Si-site C near the boundary between SiO₂ and polar-face 4H-SiC, a-SiO₂/4H-SiC(0001̄) C-face, interface 2, 2.3 Å into the a-SiO₂, site bonded to 4 O / r2SCAN (remark: one site in one model; includes a wider rearrangement of the stack; involves a charge that breaks a bond of the interface's own; not converged with the cell's size; the same calculation in HSE06 missed its lab check) / effective correlation energy U (charge 0): 2.65 eV / effective correlation energy U (charge -1): -0.12 eV